## AuAg (P-6m2), (11-20) surface, 8.6 Å film
DFT-PBEsol results
specific surface energy: 1.19 J/m2